Calculated properties

| formula | space group | system | functional | remark | theoretical band gap [eV] |
|---|---|---|---|---|---|
| ordered Ga₀.₆Al₀.₄As₀.₂Sb₀.₈ | Imm2 | ε_[010] = +1.5%, uniaxial | r²SCAN-L | - | 0.4 |
| Co₂O₃Sr | Cmmm | - | HSE12s | doubtful: the cell isn't fully relaxed | 1.1 |
| ScCu3In2O6 | P-3m1 | - | SCAN | - | 0.8 |
| N₈Ta₃W₅ | C2/m | - | optB88-vdW | - | 0.0 |